Compound	Space group	Case	Method	Remark	Result
NaCa3Si8	R-3m	-	DFT (r2SCAN)	-	net magnetic moment μ 0.00 μB/atom
Nb<sub>5</sub>C<sub>4</sub>N	I4/m	-	DFT (r2SCAN)	-	mean atomic volume 11.2 Å³ per atom
Pr<sub>4</sub>Bi<sub>2</sub>O	I4/mmm	-	r2SCAN+rVV10	-	bulk modulus B 71 GPa
Zr<sub>3</sub>BN	Cmcm	-	hybrid DFT (HSE06)	-	calculated electronic band gap 0.00 eV
Mg3B2N4	C222	Li on Mg's site	r2SCAN, against HSE06's band edges	-	acceptor level above the VBM 1.52 eV; trap depth of the deepest defect level, relative to the nearest band edge 1.52 eV
Tl23Ga(P2O7)6	P31m	-	DFT (r2SCAN)	-	net magnetic moment μ 0.00 μB/atom
KMg<sub>7</sub>Zn<sub>15</sub>GaN<sub>16</sub>	P3m1	-	r2SCANh	-	calculated electronic band gap 1.16 eV
Cs<sub>2</sub>InBi<sub>3</sub>	R3m	-	r2SCAN+rVV10	-	Wulff-shape surface energy Σγ_hkl A<sub>hkl</sub>/ΣA_hkl 0.31 J/m^2; fraction of the Wulff shape covered by the predominant {hkl} family 38 %; flatness of the equilibrium crystal habit 1; elongation of the equilibrium crystal habit 1.1; sphericity Ψ of the equilibrium particle shape 0.96; nanoparticle formation energy (size 5 nm) -0.286 eV/atom
BaAuC<sub>6</sub>	Immm	-	r2SCAN+rVV10	-	net magnetic moment μ 0.00 μB/atom
Sr2Pa3Hf5N10	C2/m	-	DFT (r2SCAN)	-	bulk modulus B 211 GPa
Cs<sub>2</sub>MgSiS<sub>4</sub>	C2	-	hybrid DFT (HSE06)	-	calculated smallest valence-to-conduction band separation at the same k-point 4.28 eV; D<sub>calc</sub> 2.84 g/cm^3; E<sub>hull</sub> (compound itself excluded from the hull) -5 meV/atom
(001)-oriented BaLa<sub>2</sub>Co<sub>2</sub>ThO<sub>8</sub> surface	P4/mmm	-	DFT (r2SCAN)	may be polar	E<sub>surf</sub> 1.62 J/m^2
Ca<sub>5</sub>B<sub>3</sub>N<sub>6</sub>	Im-3m	-	r2SCAN+rVV10	-	mean atomic volume 14.0 Å³ per atom
beryllium selenide (BeSe)	P6<sub>3</sub>mc	(10-10) facet	r2SCAN+rVV10	-	E<sub>surf</sub> 0.66 J/m^2
ScHf<sub>8</sub>TiN<sub>12</sub>	P-1	-	DFT (r2SCAN)	-	bulk modulus B 225 GPa
(101)-oriented YCoAl surface	Pnma	-	RPBE	-	RPBE adsorption energy of N -1.30 eV